According to r2SCAN, rhombohedral rubidium gold fluoride Rb2AuF (R-3m) has a calculated energy band gap of 2.21 eV.